According to rMS-RPBEl, the neutral fluorine interstitial (F<sub>i</sub>) in yttrium orthoscandate (YScO<sub>3</sub>) in R-3 (40-atom host supercell) has a net magnetic moment of the simulation cell (spin only) of 1 Bohr magnetons and a highest spin moment of any atom of 0.608 Bohr magnetons. According to r2SCAN meta-GGA, an oxygen-for-fluorine substitution (O<sub>F</sub>) in RbScHgF<sub>6</sub> in P312 (dopant: O, 5.56%) has a net magnetic moment of the simulation cell (spin only) of 1 Bohr magnetons and a highest spin moment of any atom of 0.879 Bohr magnetons. At the DFT (PBEsol) level, a neutral yttrium vacancy (V<sub>Y</sub>) (site 2 of 2) in Y<sub>2</sub>Sc<sub>5</sub>InN<sub>8</sub> in R3m (48-atom host supercell) (remark: doubtful) shows a net magnetic moment of the simulation cell (spin only) of 0.957 Bohr magnetons. According to DFT (PBEsol), a hafnium-for-yttrium substitution (Hf<sub>Y</sub>) in YCuO<sub>3</sub> in Pnma (1 in every 8 substituted) (remark: doubtful: the moment doesn't fit the electron count, so bands are partly filled on this k-mesh) has a net magnetic moment of the simulation cell (spin only) of 0.625 Bohr magnetons and a highest spin moment of any atom of 0.048 Bohr magnetons. According to r2SCAN meta-GGA, Au substituting for Ge in Sr2GeO4 in P21/c (1 in 4) has a net magnetic moment of the simulation cell (spin only) of 1 Bohr magnetons and a highest spin moment of any atom of 0.321 Bohr magnetons. At the r2SCAN+rVV10 level, Pb substituting for In (site 3 of 3) in InAlP2 in Pm (1 in 6) (remark: doubtful) shows a net magnetic moment of the simulation cell (spin only) of 0.111 Bohr magnetons and a highest spin moment of any atom of 0.020 Bohr magnetons. At the Hartree-Fock level, a neutral magnesium vacancy (V<sub>Mg</sub>) in MgB<sub>2</sub>S<sub>4</sub> in I4/m (56-atom host supercell) shows a net magnetic moment of the simulation cell (spin only) of 0.000 Bohr magnetons and a highest spin moment of any atom of 0.000 Bohr magnetons. At the MS0 level, W substituting for Zn in kesterite Cu2ZnGeS4 in I-4 (1 in 4) shows a net magnetic moment of the simulation cell (spin only) of 0.000 Bohr magnetons and a highest spin moment of any atom of 0.000 Bohr magnetons.